[r2SCAN] ordered Nb2Co3Si0.5Ge0.5 (space group P-6m2, no. 187): average DOS within approximately ±0.4 eV of the Fermi level = 1.065 states/eV per atom